Calculated properties

orthorhombic Ra2GeO4 (Pbam, #55) by HSE -> calculated energy gap 4.9 eV
Ta2VIr2PtAl2Sb (I-4m2) by r²SCAN -> atomic volume 18 Å^3/atom
tetragonal SnPd6La(114) (P4/mmm, #123) by RPBE (remark: on (114), nearest to Pd) -> dissociation barrier of adsorbed CO2 (RPBE) 1.19 eV, RPBE activation energy for CO2 dissociation from the gas phase 0.49 eV, transition-state energy E_TS for dissociative adsorption of CO2 with the RPBE functional 0.49 eV
Gd2Ge2O7 (Fd-3m), (110) surface by r²SCAN (remark: may be polar) -> E_surf 1.5 J/m2
pyrochlore Lu2Ge2O7 (Fd-3m, #227) by r²SCAN -> ε_∞ 4.11, lowest Γ-point optical vibrational wavenumber 50 cm⁻¹, ω_max(Γ) with LO–TO splitting 774 cm⁻¹
orthorhombic AgCuBa2As2 (Pmma, #51) by HSE -> calculated E_g (direct) 0.44 eV, calculated band-gap energy (incl. SOC) 0.34 eV
tetragonal PtIrNi2 (P4/mmm, #123) by r²SCAN -> shear modulus G 115 GPa, modulus of elasticity 301 GPa
trigonal MnMgTeO6 (P312, #149) by r²SCAN+U -> maximum atomic magnetic moment μ_max 2.59 Bohr magnetons, μ_0M_s 0.00 T, magnetic energy difference ΔE = E_other − E_FM (lowest-energy other order) -3 meV per magnetic atom
hexagonal CuNaSe (P63/mmc, #194) by r²SCAN -> bulk modulus K 44 GPa
trigonal CoGe4As2 (P-3m1, #164) by r²SCAN -> calculated density 6.61 g/cc, E_hull (compound itself excluded from the hull) 239 meV atom⁻¹, cohesive energy of the solid 3.58 eV per atom, total DOS at the Fermi energy 0.55 per eV per atom
rhombohedral YCaO2 (R-3m, #166) by r²SCAN -> atomic volume 14 Å^3/atom
tetragonal Ni4LaKAs4 (P4/mmm, #123) by r²SCAN -> bulk modulus K 56 GPa